Computed values

Task: estimate the GGA-PBE result for Ca₂SrMgSi₂ (P2₁/c) ((2+2) SL).
Answer: average distance from Mg to its 4 nearest neighbors 2.826 Å and average distance from Sr to its 4 nearest neighbors 3.169 Å

Q: What does r²SCAN give for Mg₆SSe₅ (Cm)?
A: The average distance from Mg to its 4 nearest neighbors is 2.552 Å.

Q: What does r²SCAN give for Mg₃Zn₃S₂Se₄ (Pmn2₁) ((2+2) SL)?
A: The average distance from Mg to its 4 nearest neighbors is 2.518 Å.

Q: What does r²SCAN give for MgCdGe2As4 (P2221) (2 + 2 superlattice)?
A: The average distance from Mg to its 4 nearest neighbors is 2.614 Å.